DFT results

monoclinic ZrO2 in P2_1/c, O_i-O_i, q = +1, 3-coordinate O site, point group C1 by PBEsol at r2SCAN's lattice -> minimum O-O bond distance at the defect site 1.393 Å, d(O–O), 2nd shortest at the defect 1.466 Å
wurtzite AlN, Al_N defect, total magnetic moment 2 μB for q = 0 and 1 μB for q = -1 by HSE06 -> (−/0) CTL above the VBM 4.01 eV, (−/0) CTL below the CBM 1.58 eV